Computed values

At the r2SCAN level, a two-dimensional (2D) nanosheet of ReSTe (on the lattice of WSTe) (remark: doubtful) shows an electron work function of 3.76 eV. According to SCAN, dhcp Cu has an average electron speed at the Fermi level of 10.20 10⁵ m/s. At the MACE-MPA-0 (machine-learned potential) level, AlLu$_2$LaO$_6$ in P3m1, No. 156 (remark: without LO-TO splitting) shows a maximum zone-center phonon frequency (no LO-TO splitting) of 640 1/cm. At the CHGNet 0.3.0 (machine-learned potential) level, TiSrO$_3$ in P6$_3$/mmc, No. 194 (+1.2% biaxial strain in the (0001) plane) shows an energy relative to the unstrained structure of 2.759 meV per atom and a direction-averaged in-plane stress σ$_{ip}$ (positive for tension) of 2.895 GPa.